Calculated properties

At the PET-OMat-S (machine-learned potential) level, Ge₆S₅ (space group C2/m, No. 12) shows an energy of formation of -0.06 eV per atom.
At the PET-MAD-S 1.6+D3(BJ) (machine-learned potential) level, CdLaCsS₃ (space group Cmcm, No. 63) shows an energy of formation of -1.80 eV per atom.
According to DFT (r2SCAN), Sn₂NbTe₃SSe₂ (space group Cm, No. 8) (remark: doubtful: it includes the strain energy of another functional's geometry) has an energy of formation of -0.43 eV per atom.
At the SG4 level, GeSn3TeSe3 (space group Imma) (Imma order with 50% unlike pairs) (remark: doubtful: it includes the strain energy of another functional's geometry) shows an energy of formation of -0.33 eV per atom.
At the MACE-MPA-0 (machine-learned potential) level, IrPd₃Co₄ (space group Immm, No. 71) shows an energy of formation of 0.12 eV per atom.
At the hybrid DFT (HSE06) level, ordered In₀.₅Al₀.₅S (space group Ima2, No. 46) (remark: doubtful: it includes the strain energy of another functional's geometry) shows an energy of formation of -0.87 eV per atom.
At the DFT (LDA) level, InTiF₆ (space group R-3, No. 148) (remark: doubtful: it relaxed to a cell whose proportions differ from the given one's by over 8%) shows an energy of formation of -3.06 eV per atom.
At the PET-OMat-S (machine-learned potential) level, C₂H₆Cu (space group P2₁/c, No. 14) (remark: doubtful: it includes the strain energy of another functional's geometry) shows an energy of formation of 0.12 eV per atom.
According to GAM, Sr5Se2S2Te (space group Immm) has an energy of formation of -1.65 eV per atom.
At the MS-B86bl level, BAl₆N₆Sb (space group R3m, No. 160) (remark: doubtful: it includes the strain energy of another functional's geometry) shows an energy of formation of -0.87 eV per atom.
At the DFT (r2SCAN) level, La₂S₂HF (space group Ama2, No. 40) shows an energy of formation of -2.65 eV per atom.
According to r2SCAN+rVV10, AlBNSb (space group P3m1) has an energy of formation of -0.12 eV per atom.